First-principles data

| compound | space group | case | functional | result |
|---|---|---|---|---|
| inverse perovskite Yb₃SnO | - | - | r2SCAN meta-GGA | computed E_g (with SOC) 0.00 eV |
| BaSi2-type SrGe₂(100) surface | - | terminated by Sr over Ge, from the bulk band edges | r2SCAN meta-GGA | VBM depth below vacuum 2.88 eV |
| Ag₂Pd(SO₄)₂(001) surface | P1̄, triclinic | terminated by O over AgO, from the bulk band edges | r2SCAN meta-GGA | electron affinity (EA) 4.76 eV |
| HgCd₃Te₄(001) surface | P4̄m2, tetragonal | terminated by half a plane of Hg over Te, from the bulk band edges | HSE06 hybrid DFT | electron affinity (EA) 4.30 eV |